First-principles data

Compound  Symmetry  System  expt.  Method  Remark  Result
rock-salt zinc(II) oxide  Fm-3m  (110) in-plane biaxial strain of +0.75%  unstrained ZnO (adamantine, P63mc): band gap = 3.3 eV (300 K)  r2SCAN meta-GGA  -  calculated minimum direct energy gap 2.797 eV
AgAu2TeSe3Br  Cm  -  -  HSE06 hybrid DFT  doubtful: it relaxed to a cell whose proportions differ from the given one's by over 8%  calculated minimum direct energy gap 1.762 eV
SnSi7C8  P-4m2  -  -  r2SCAN meta-GGA  -  calculated minimum direct energy gap 1.403 eV
Cd2HgZnTe4  R3m  -  -  r²SCANh  -  calculated minimum direct energy gap 1.113 eV
AlB4N3P2  R3m  -3% equibiaxial strain in (0001), other strain components zero  -  r²SCANh  -  calculated minimum direct energy gap 2.040 eV
NaGaSnO4  I-4  -  -  HSE06 hybrid DFT  -  calculated minimum direct energy gap 4.050 eV; harmonic average of the effective mass of holes over crystal directions 1.309 m_e
BeZn5SSe5  Pm  -  -  B1WC  -  calculated minimum direct energy gap 2.597 eV
Rb2AcLaSe4  P2/m  at the lattice parameters of K2AcLaSe4  -  DFT (PBEsol)  -  calculated minimum direct energy gap 2.209 eV